First-principles data

ordered Ta0.5Nb0.5CoGe in P-4m2, no. 115
functional: OFR2
mixing energy relative to NbCoGe and TaCoGe in the F-43m structure: -0.414 meV atom⁻¹